Simulation summary

1. Zn₃CdSe₄ [Pmm2, #25], Br atom occupying a Se lattice site (next to 4 Zn), biaxially strained by +1.2% in the (100) plane ({110} in cubic notation), substituted fraction 1/16: SevenNet-0+D3(BJ) (machine-learned potential) substitution energy E_sub -0.2 eV
2. MoWS₂Se₂ [P3m1, #156], Te atom occupying a S lattice site (next to 3 Mo), on 1 of 8 sublattice sites: r2SCAN meta-GGA (remark: doubtful: it includes the strain energy of another functional's geometry) substitution energy E_sub 1.0 eV
3. TaBGe₂ [P3m1, #156], Ga atom occupying a Ge lattice site (7-fold site), on 1 of 18 sublattice sites: r2SCAN meta-GGA substitution energy E_sub 0.2 eV
4. ZrSiC₂ [P3m1, #156], Sc atom occupying a Zr lattice site (site 1 of 2), on 1 of 8 sublattice sites: DFT (PBE) substitution energy E_sub 0.8 eV
5. Hf₂Se₃Te [P3m1, #156], P atom occupying a Se lattice site (site 3 of 3), on 1 of 12 sublattice sites: PET-MAD-S 1.6 (machine-learned potential) (remark: doubtful: it includes the strain energy of another functional's geometry) substitution energy E_sub 1.9 eV
6. La₂Mg₁₇ [P6₃/mmc, #194], In atom occupying a Mg lattice site (12-fold site), on 1 of 34 sublattice sites: DFT (PBE) substitution energy E_sub -0.5 eV
7. TiHf₂S₃Se₃ [P3m1, #156], Cl atom occupying a Se lattice site (site 1 of 3), on 1 of 12 sublattice sites: PET-OMat-S+D3(BJ) (machine-learned potential) substitution energy E_sub -1.1 eV
8. Ga₇As₄Sb₃ [R3, #146], Se atom occupying an As lattice site (site 2 of 2), on 1 of 8 sublattice sites: DFT (PBE) (remark: doubtful) substitution energy E_sub -0.2 eV
9. Ga₆AsSb₅ [Cm, #8], Si atom occupying a Ga lattice site (site 6 of 6), on 1 of 18 sublattice sites: r2SCAN meta-GGA (remark: doubtful) substitution energy E_sub 1.3 eV
10. AlGa₅N₄As₂ [P3m1, #156], C atom occupying a N lattice site (site 2 of 4), on 1 of 12 sublattice sites: MACE-MPA-0+D3(BJ) (machine-learned potential) substitution energy E_sub 1.6 eV
11. NaLaZr2O6 [Imm2], Br substituting for O (site 2 of 3), 1 in 18: MACE-MPA-0 (machine-learned potential) substitution energy E_sub 3.6 eV
12. Si₂GeSn [P3m1, #156], Sb atom occupying a Sn lattice site, on 1 of 9 sublattice sites: SevenNet-l3i5 (machine-learned potential) substitution energy E_sub 0.2 eV